Computed values

According to LDA, MnCoSi [P63/mmc] has a ΔEf of -0.46 eV/atom.